{"formula": "subsurface interstitial O under the Ru(10-11) surface", "case": "the most weakly bound atom of an adsorbed layer of 10.6 O atoms/nm² (7 per cell), with the others left on the surface, most stable site up to 2.15 Å deep", "xc": "rev-vdW-DF2", "remark": "this method missed its lab check on pure metals; a host atom moved far off its site", "ΔE relative to on-surface O [eV]": 2.25}